r2SCAN+rVV10 gives a freestanding (010)-oriented Hf0.5Zr0.5O2 thin film 6 cation layers thick, cut from the ferroelectric orthorhombic Pca2_1 phase (polar axis c, Hf and Zr in alternate planes, with 1 × (3 O replaced by 2 N) on each face per 27 Å² cell) (remark: the same calculation in HSE06 missed its lab check; the k-mesh can miss a band edge) a bulk-based ionization potential (IP) of the surface with higher E_vac of 7.42 eV and a bulk-based ionization potential (IP) of the surface with lower E_vac of 6.04 eV.
r2SCAN predicts that an In atom (bonded to 5 O at 2.07 to 2.21 Å) in melt-quenched amorphous InGaZnO4 (quench rate 3 K/ps) (pristine, quenched model 3) (remark: such values missed their lab check, which had only other elements; a learned potential made the glass) has a ¹¹⁵In quadrupolar coupling constant C_Q of 218 MHz and an asymmetry parameter of the nuclear quadrupole interaction of 0.38.
HSE06 predicts that the vacancy–H complex (V_C–H_i) in carbon (Fd-3m) (charge 0, spin 3/2, about C3v symmetry, nucleus: C with 3 C at 1.49 Å, with the most spin, mean of 3 alike) (remark: a state with opposed spins is lower; not HSE06's ground state) has an A_iso(¹³C) of 64.1 MHz, a dipolar ¹³C hyperfine coupling constant T (A∥ = a_iso + 2T) of 24.7 MHz, an integrated spin magnetization in the atom's Voronoi volume of 0.654 electrons, a s-orbital spin population in the atom's PAW sphere of 0.040 electrons and an integrated p spin density inside the atomic PAW sphere of 0.404 electrons.
r2SCAN+rVV10 on rescaled rev-vdW-DF2 geometries gives Ge substituting for one Pt atom at a depth of 4.6 Å in Pt(111) (remark: the same calculation in rev-vdW-DF2 missed its lab check on pure metals) a substitutional formation energy E_form (Ge supplied by solid germanium, Pt removed to solid platinum) of -0.92 eV.
optB88-vdW//rev-vdW-DF2 predicts that H2 adsorbed on Mo(110) (remark: the same calculation in rev-vdW-DF2 missed its lab check) has an adsorbate binding energy (negative = attractive) of -0.35 eV.
LAK ΔSCF on r2SCAN geometries gives an In atom (neighbours O at 2.04, 2.10, 2.17, 2.29 and 2.34 Å; nearest metal Zn at 3.05 Å; 2.49 Å from the defect) at interstitial H (charge +1; as a hydroxyl; nearest metals In at 2.5 Å, In at 2.6 Å, In at 2.7 Å, In at 2.7 Å and In at 3.0 Å) in amorphous In-Ga-Zn oxide (In:Ga:Zn = 5:1:3) (remark: not checked against measurements; a learned potential made the glass; without the cell's charged background, about 0.2 eV higher per unit of positive charge) an In 3d core-level shift (CLS) from the mean In binding energy in the pristine film of 0.84 eV.
RPBE gives a single Ru adatom on a pseudomorphic two-layer Ir film on Ru(0001) (remark: the same calculation in r2SCAN+rVV10 missed its lab check on metal adatoms; functionals disagree on its spin; the added element's arrangement is assumed) an atomic adsorption energy with respect to the isolated atom (negative means binding) of -4.636 eV.
scalar-relativistic r2SCAN predicts that a single gas-phase pair of neutral Cd and I atoms (lowest of the calculated electronic states) has a HOMO energy at 0.8 Å of -2.51 eV, a HOMO energy at 0.9 Å of -2.09 eV, a HOMO energy at 1 Å of -2.33 eV, a HOMO energy at 1.1 Å of -2.74 eV, a HOMO energy at 1.2 Å of -3.14 eV and a HOMO energy at 1.3 Å of -3.49 eV.